{"formula": "6H-SiC", "sg": "P63mc", "case": "+0.8% biaxial strain in the (0001) plane", "measured": "unstrained SiC (6H, P63mc): electron mass = 0.61 m_e", "xc": "DFT (PBE)", "CBM effective mass [m_0]": 0.50}